First-principles data

| crystal | symmetry | functional | volume per atom [Å³/atom] |
|---|---|---|---|
| AsPSe3 | P3 | r²SCAN | 26.8 |